First-principles data

Compound & Theory & Remark & Formation energy [eV] \\
\hline
Ta–V$_{O}$–Sc complex (threefold O site) in HfO$_{2}$ at Δμ(O) = −1.6 eV & HSE06 & Fermi level 2 eV below the conduction edge & 4.36 \\